Simulation summary

- Si-terminated IrSi(011) slab (axes b < a < c) carrying adsorbed C2H6: rev-vdW-DF2 change in zero-point energy upon adsorption 0.01 eV, q_ads (Bader) -0.02 e, adsorbate-induced work function change, one adsorbate per 1.57 nm² -0.08 eV, harmonic ν_max of the adsorbate 3002 cm^-1
- TaCl5* on Al-terminated Al3Ta(110): rev-vdW-DF2 change in zero-point energy upon adsorption 0.01 eV, q_ads (Bader) -1.92 e, adsorbate-induced work function change, one adsorbate per 1.4 nm² 0.96 eV, harmonic ν_max of the adsorbate 304 cm^-1
- Al(CH3CH(CH2)CH3)2F on Al-terminated Al3Ti(110): rev-vdW-DF2 (remark: some starts fell apart, so it may be short-lived) change in zero-point energy upon adsorption -0.02 eV, q_ads (Bader) -0.97 e, adsorbate-induced work function change, one adsorbate per 1.87 nm² -0.11 eV, harmonic ν_max of the adsorbate 3026 cm^-1
- MoOI3* on Si-terminated Mo3Si(110): rev-vdW-DF2 change in zero-point energy upon adsorption 0.03 eV, q_ads (Bader) -1.73 e, adsorbate-induced work function change, one adsorbate per 1.35 nm² 0.22 eV, harmonic ν_max of the adsorbate 594 cm^-1